Computed values

formula	symmetry	case	method	remark	result
the reaction Ru(PhEt)(chd)* → Ru(cyclo[CH2CHCHCHCHCH])(PhEt)* + H* on Ru(0001) precovered with 1.3 PhEt per nm²	-	1.59 nm² cell, PhEt: ethylbenzene, chd: 1,3-cyclohexadiene	harmonic transition-state theory on rev-vdW-DF2	this method missed its lab check on clean surfaces' barriers; may be too fast, as any rise to the separated fragments isn't counted	log10 of the forward rate constant in s⁻¹ at 200 °C 6.3; log10 of the forward rate constant in s⁻¹ at 300 °C 7.5; log10 of the forward rate constant in s⁻¹ at 400 °C 8.3
Al(CH3)2Cl2(ads) + TiCl3(ads) → Ti(CH3)Cl3(ads) + Al(CH3)Cl2(ads) on Al-terminated γ-TiAl(110)	-	-	harmonic transition-state theory on RPBE//rev-vdW-DF2	the saddle is only one stage's, and another may be higher; DFT didn't follow the whole path; the saddle is mainly another motion than the bond's breaking	log10 of the reverse rate constant in s⁻¹ at 300 °C, per site at unit coverages 1.3
4H-CSi	-	Ti in an interstitial position, 4H polytype, charge 0, spin 1, about Cs symmetry, nucleus: C with 4 Si at 1.88 to 1.89 Å, 4.99 Å from the atom with the most spin, mean of 2 alike	DFT-HSE06	the ground state is unsure	isotropic ¹³C hyperfine coupling constant 7.19 MHz; dipolar part of the ¹³C hyperfine interaction, (A∥ − A_iso)/2 0.33 MHz; local spin population from Voronoi analysis 0.006 electrons; s-projected spin magnetization within the atom's PAW sphere 0.002 electrons; site-projected net spin of p character (PAW sphere) 0.003 electrons
NH3 binding to [Pt(NH3)2(H2O)2]²⁺ in water (giving [Pt(NH3)3(H2O)]²⁺ + H2O)	-	-	ωB97M-V/C-PCM//B3LYP-D4 with no outer waters	the same calculation in ωB97M-V/SMD missed its lab check	log K for binding at 25 °C 13.9
Pca2₁ ZrO2 with 12.5% Y on cation sites, compensated by vacancies on 3.12% of O sites	-	(111) film at 0% biaxial strain, one quasi-random Zr28Y4O62 cell, single domain, axis 1 the long one and 3 along the polarization as counted from fluorite	DFT-r2SCAN	not checked against measurements; a more distorted form of the stress-free polar phase is lower	e33 -0.74 C m⁻²; e31 -0.58 C m⁻²; e32 -1.15 C m⁻²; e15 -0.02 C m⁻²; e24 0.78 C m⁻²
clean AlN(10-10) surface	-	etch step F2(g) → F (on 1 Al) + F (on 1 N) (F2 breaking its F-F bond), 0.93 nm² cell	HSE06-D3(BJ)//r2SCAN+rVV10	-	calculated band gap of the thin slab before the reaction step, including surface states 3.89 eV; energy of the highest occupied state of the initial slab, referenced to vacuum -6.34 eV; vacuum-aligned LUMO level of the starting slab -2.45 eV; calculated gap between the highest occupied and lowest unoccupied levels of the thin slab with adsorbed products, including surface states 3.79 eV
intermediate in the gas-phase exchange of ligands between SiBr4 and AlH3 to give SiHBr3 and AlH2Br	-	singlet, with both the old and the new bonds	r2SCAN-D4//ωB97X-D3(BJ)	not checked against measurements	H_rel (298 K, separated reactants as zero) -8.9 kJ/mol
gaseous SiH3(SMe)	-	name: (methanethiolato)silane	CCSD(T)//ωB97X-D3(BJ)	not checked against measurements	vertical ionization energy 9.29 eV; adiabatic ionisation potential (AIP) 8.99 eV
interstitial H in amorphous In-Ga oxide (In:Ga = 2:1)	-	180-atom sample no. 3	DFT-r2SCAN	a learned potential made the glass; not checked against measurements; the RPA puts such levels lower in energy	charge transition level ε(+1/-1) below the CBM using the lowest-energy site of each charge state (-1 state restricted to the hydride) -1.34 eV
pristine (-111) facet of monoclinic-phase HfO2	-	ordered monolayer of the phosphonic acid C11H25O3P (R-PO(OH)2 → RPO3H* + H*, R = undecyl, H* on a surface anion), 4.58 molecules per nm², 2 per cell	optB88-vdW on rev-vdW-DF2 geometries	not checked against measurements; a proton has passed between the heads, so the equation gives their average form	average reaction energy per adsorbate (uncoated surface and gas as reference, negative = favourable) -3.93 eV
Hf(NEtMe)4 adsorbed on fluorinated monoclinic ZrO2(-111), with 18.0 F per nm²	-	coverage 0.75 per nm², intact	ωB97M-V//r2SCAN+rVV10	not checked against measurements; partly dissociated, with a bond stretched by over 18%; the surface is metastable, as it has a lower form; a bond of the surface opens	E_ads (negative for stable adsorption) -1.68 eV
monoclinic GaInO4Zn	P2/m, no. 10	O-site N paired with a Ga antisite on the Zn site, Ga and Zn ordered in rows, charge +1, spin 1/2, on the O site with 2 Ga and 2 Zn at a mean 2.03 Å, about Cs symmetry, nucleus: Zn with 4 O at 1.93 to 2.02 Å, 2.55 Å from the atom with the most spin	DD-PBE0 on HSE06 geometries	the isotropic part lacks core polarization	⁶⁷Zn isotropic hyperfine interaction A_iso -16.4 MHz; axial hyperfine parameter b(⁶⁷Zn) (where A∥ = a + 2b) 2.05 MHz